Simulation summary

TASK run on an O vacancy near the interface of amorphous Al2O3 on ZnO(11-20), 4.2 Å into the amorphous Al2O3 from interface 1, at a site bonded to 3 Al (remark: one site in one model; one charge is only metastable; the same calculation in HSE06 missed its lab check) finished: Et − Ev (+1/0), ZnO = 2.79 eV